First-principles data

| compound | space group | case | method | density of states within about 0.4 eV of the Fermi level [states/eV per atom] |
|---|---|---|---|---|
| orthorhombic Ti3Ir2NiInAl2 | Amm2 | neutral aluminum on the iridium site, 27-atom supercell | DFT-HSE06 | 0.277 |